First-principles data

1. wurtzite GaN in P63mc, In on Ga's site next to Li on Ga's site, charge -1, spin 1/2, about Cs symmetry, nucleus: Ga with 4 N at 1.93 to 1.96 Å, 1.94 Å from the atom with the most spin, mean of 2 alike: DD-PBE0 on HSE06 geometries ⁶⁹Ga quadrupolar coupling constant CQ 15.2 MHz, Voronoi spin population of the atom -0.005 electrons